Computed values

Crystal & Symmetry & System & Functional & ΔE$_{RPBE}$ vs. competing-phase mixture [meV/atom] \\
\hline
RhPdAs & Pnma & compare: mixture & RPBE against the same mixture & -32 \\
PdZrF6 & R-3 & compare: mixture & RPBE against the same mixture & -55 \\
triclinic K$_2$GdCuMo$_2$O$_{10}$ & No. 2 & compare: mixture & RPBE against the same mixture & 30 \\
BaHgSn & P63/mmc & compare: mixture & RPBE against the same mixture & -16 \\
monoclinic CsTcH$_8$ & No. 9 & compare: mixture & RPBE against the same mixture & 86 \\
rhombohedral La$_2$BiAs & No. 166 & compare: mixture & RPBE against the same mixture & 22 \\
rhombohedral ordered Ge$_{0.5}$Si$_{0.5}$O$_2$ & No. 146 & compare: mixture & RPBE against the same mixture & -44 \\
tetragonal BiCuOTe & No. 129 & compare: mixture & RPBE against the same mixture & 26 \\
L21 MgNi$_2$Sb & - & compare: mixture & RPBE against the same mixture & 82 \\
MgAgSb & Cmcm & compare: mixture & RPBE against the same mixture & 64 \\